{"compound": "Au₂RuMoO₆", "space_group": "No. 6", "method": "DFT-r2SCAN", "volume [Å³/atom]": 15.7}
{"compound": "Ti3Nb3CdGa", "space_group": "R3", "method": "r2SCAN+rVV10", "theoretical E_gap [eV]": 0.00}